Calculated properties

orthorhombic HgRb2Te2 (space group Ibam) by r2SCAN+rVV10 → m_h* along the heaviest direction 2.21 m0, hole DOS mass 1.78 m0, energy separation between the highest and second-highest valence bands at the VBM k-point 0.03 eV, minimum splitting between the top two valence bands near the VBM 0.01 eV
orthorhombic SbF3 (space group Ama2) by r2SCAN+D4 → m_h* along the heaviest direction 3.91 m0, hole DOS mass 3.25 m0, energy separation between the highest and second-highest valence bands at the VBM k-point 0.78 eV, minimum splitting between the top two valence bands near the VBM 0.38 eV
wurtzite MnO by r2SCAN+U → m_h* along the heaviest direction 20.63 m0, hole DOS mass 7.35 m0, energy separation between the highest and second-highest valence bands at the VBM k-point 0.22 eV, minimum splitting between the top two valence bands near the VBM 0.00 eV